Computed values

r2SCAN+rVV10 gives P-3m1 PtSe2(0001) grown on Im-3m Cr(111) a work per unit area to separate the interface into two free surfaces of 1.81 J/m^2, a shortest film–substrate distance of 2.37 angstrom and a work function of PtSe2 minus that of Cr of 1.20 eV. r2SCAN+rVV10 predicts that P4/mmm TiAl(101) grown on R-3m Bi2Te3(0001) (remark: this method failed a lab check: work of separation) has a work per unit area to separate the interface into two free surfaces of 1.25 J/m^2. r2SCAN+rVV10 gives C2/m As2Te3(001) grown on P2_1/c La2SiO5(10-1) a work per unit area to separate the interface into two free surfaces of 0.35 J/m^2, a shortest film–substrate distance of 1.96 angstrom and an interface dipole of 0.52 eV. r2SCAN+rVV10 predicts that Fm-3m PbSe(110) on F-43m NbFeSb(110) has a work per unit area to separate the interface into two free surfaces of 2.14 J/m^2, a shortest film–substrate distance of 2.40 angstrom and an interface dipole of -0.12 eV. r2SCAN+rVV10 predicts that P6/mmm LaCu2(0001) grown on Pmn2_1 Cu2CdSiS4(010) (remark: this method failed a lab check: work of separation) has a work per unit area to separate the interface into two free surfaces of 1.17 J/m^2. r2SCAN+rVV10 predicts that Immm Na2PtO2(011) grown on P-3m1 PtS2(0001) has a work per unit area to separate the interface into two free surfaces of 0.59 J/m^2, a shortest film–substrate distance of 2.82 angstrom and an interface dipole of -2.85 eV. r2SCAN+rVV10 gives Pm-3m RuAl(100) grown on F-43m CdTe(100) (remark: this method failed a lab check: work of separation) a work per unit area to separate the interface into two free surfaces of 2.76 J/m^2. r2SCAN+rVV10 predicts that Fm-3m CsH(100) on R-3m CuInO2(01-12) has a work per unit area to separate the interface into two free surfaces of 0.82 J/m^2, a shortest film–substrate distance of 1.86 angstrom and an interface dipole of -2.36 eV.